Simulation summary

Experimentally, In2S3 (β, I41/amd) has a band gap of 2.1 eV (indirect).
Task: estimate the HSE06+D3(BJ) result for In2S3 (P1).
Answer: theoretical largest E<sub>g</sub> near the Fermi energy 1.844 eV and theoretical HOMO-LUMO gap 1.844 eV

Task: estimate the LDA result for a neutral missing Cl atom (v<sub>Cl</sub>) in Rb<sub>2</sub>MnHgCl<sub>6</sub> (R-3, rhombohedral) (simulation box of 30 atoms) (remark: not the ground state).
Answer: theoretical largest E<sub>g</sub> near the Fermi energy 0.481 eV and theoretical HOMO-LUMO gap 0.138 eV